Computed values

We ran GFN1-xTB (tight binding) on rhombohedral ordered Hf₀.₂Ti₀.₈N (R3̄m) and found that its elastic stiffness constant C44 is 108.4 GPa and its isotropic Poisson ratio (VRH) is 0.291.
When a (112̄0)-oriented trigonal ordered In₀.₅Ga₀.₅As surface (P3m1) (d_slab = 8.4 Å) is calculated with PBE, the EA is 4.00 eV.